Calculated properties

CoAuGe$_2$ in Pmn2$_1$, No. 31 (ε_[100] = -1.5%, uniaxial) was studied in DFT (PBE), where its calculated energy band gap equals 0.00 eV.

K$_4$Cl$_3$Br in Pmmm, No. 47 was studied in DFT-LDA, where its formation enthalpy equals -2.06 eV per atom.

TaVSn$_2$S$_6$TeSe in P3m1, No. 156 was studied in HSEsol, where its calculated energy band gap equals 0.00 eV.

Within PBE0@PBE, tetragonal HfSnTe₄ in I4̄ ((001) biaxial strain, ε = +2.4%) is found to have a calculated energy band gap of 1.62 eV.